r²SCAN+rVV10 gives a two-dimensional structure of dichlorodioxomolybdenum(VI) a valence band maximum below the vacuum level of 8.48 eV.
mBEEF predicts that the Zr(Nb) defect in B-diniobium pentoxide (site fraction 1/8) (remark: doubtful: it includes the strain energy of another functional's geometry) has a substitutional energy of 0.30 eV.
r²SCAN predicts that Ta₂Pt (I4/mcm) has a unit-cell parameter a of 6.390 Å, a c lattice constant of 5.161 Å, a mass per unit volume of 17.55 g/cc, an average nearest-neighbour interatomic distance of 2.688 Å and an average bond length from Pt to its 10 closest atoms of 2.709 Å.
r²SCAN+D3(BJ) gives the Bi(Ga) defect in wolframite-type gallium orthotantalate (site fraction 1/4) a substitutional energy of 3.19 eV.